According to DD-r²SCAN, the tantalum–yttrium complex (Ta$_{Hf}$–Y$_{Hf}$) in hafnium(IV) oxide (HfO$_2$) (Pca2$_1$) (lowest formation energy configuration for each q) (remark: the supercell may bias an open shell's anisotropy; not checked against measurements) has a gradient of formation energy against tensile biaxial strain, (001) plane, charge +1, p-type limit (E$_F$ at VBM) of -68 meV/% and a formation energy change per unit tensile strain under [100] uniaxial stress, q = +1, E$_F$ at the valence band maximum of -17 meV/%.

At the HSEsol level, the aluminum–hydrogen complex (Al$_{Si}$–H$_{i}$) in hafnium(IV) silicate (HfSiO$_4$) (I4$_1$/amd) (lowest formation energy configuration for each q) (remark: the supercell may bias an open shell's anisotropy; not checked against measurements) shows a gradient of formation energy against tensile biaxial strain, (001) plane, charge +1, p-type limit (E$_F$ at VBM) of -72 meV/%, a strain sensitivity of the defect formation energy under [100] uniaxial tensile stress, signed minimum over orientations (q = +1, Fermi level at VBM) of -35 meV/% and a strain coefficient of the formation energy (tension positive) for uniaxial loading along [100] with free lateral relaxation, most positive over orientations, charge +1, Fermi level at E$_V$ of -34 meV/%.

According to HSEsol, the zinc–hydrogen complex (Zn$_{Al}$–H$_{i}$) in alpha-aluminum(III) oxide (lowest formation energy configuration for each q) (remark: the supercell may bias an open shell's anisotropy; not checked against measurements) has a gradient of formation energy against tensile biaxial strain, (001) plane, charge +1, p-type limit (E$_F$ at VBM) of -151 meV/%, a strain sensitivity of the defect formation energy under [100] uniaxial tensile stress, signed minimum over orientations (q = +1, Fermi level at VBM) of -95 meV/% and a strain coefficient of the formation energy (tension positive) for uniaxial loading along [100] with free lateral relaxation, most positive over orientations, charge +1, Fermi level at E$_V$ of -31 meV/%.

According to HSEsol, yttrium-site scandium in cubic yttrium sesquioxide (lowest formation energy configuration for each q) (remark: the supercell may bias an open shell's anisotropy; not checked against measurements) has a min. slope of formation energy vs. (001) biaxial tensile strain across orientational variants of the defect, q = +1, E$_F$ = VBM of -14 meV/%, a largest (most positive) strain derivative of the formation energy among defect orientations, (001) biaxial tension, charge state +1, Fermi level at the valence band maximum of 110 meV/%, a strain sensitivity of the defect formation energy under [110] uniaxial tensile stress, signed minimum over orientations (q = +1, Fermi level at VBM) of -15 meV/% and a strain coefficient of the formation energy (tension positive) for uniaxial loading along [110] with free lateral relaxation, most positive over orientations, charge +1, Fermi level at E$_V$ of 48 meV/%.

At the DD-r²SCAN level, C on Si's site next to Hf on Si's site in beta-Si3N4 (P63/m) (in its lowest form at each charge) (remark: the supercell may bias an open shell's anisotropy; not checked against measurements) shows a gradient of formation energy against tensile biaxial strain, (001) plane, charge -1, p-type limit (E$_F$ at VBM) of -283 meV/%, a strain sensitivity of the defect formation energy under [100] uniaxial tensile stress, signed minimum over orientations (q = -1, Fermi level at VBM) of -301 meV/% and a strain coefficient of the formation energy (tension positive) for uniaxial loading along [100] with free lateral relaxation, most positive over orientations, charge -1, Fermi level at E$_V$ of 59 meV/%.

At the r²SCAN level, Al on Si's site next to Ga on Si's site in alpha-quartz SiO2 (P3221) (in its lowest form at each charge) (remark: the supercell may bias an open shell's anisotropy; not checked against measurements) shows a gradient of formation energy against tensile biaxial strain, (001) plane, charge -1, p-type limit (E$_F$ at VBM) of -81 meV/%, a strain sensitivity of the defect formation energy under [100] uniaxial tensile stress, signed minimum over orientations (q = -1, Fermi level at VBM) of -49 meV/% and a strain coefficient of the formation energy (tension positive) for uniaxial loading along [100] with free lateral relaxation, most positive over orientations, charge -1, Fermi level at E$_V$ of -26 meV/%.

According to HSE, Ni on Sn's site in rutile SnO2 (P42/mnm) (in its lowest form at each charge) (remark: the supercell may bias an open shell's anisotropy; not checked against measurements) has a gradient of formation energy against tensile biaxial strain, (001) plane, charge -2, p-type limit (E$_F$ at VBM) of -38 meV/% and a formation energy change per unit tensile strain under [100] uniaxial stress, q = -2, E$_F$ at the valence band maximum of -8 meV/%.